First-principles data

Task: estimate the r2SCAN result for MnHg2In4Sn2 (C2/m).
Answer: highest magnetic moment on any atom 3.88 μ_B, magnetization 0.00 T, magnitude of the spin polarisation of the Fermi-level density of states 0.00 % and E(lowest non-FM order) − E(FM) -24 meV per magnetic atom